Simulation summary

Task: estimate the HSE06 result for Ba2CaO6 in C2/c, no. 15.
Answer: calculated band gap 3.89 eV

Task: estimate the HSE06 result for Y2NiS in Cmcm.
Answer: calculated band gap 0.00 eV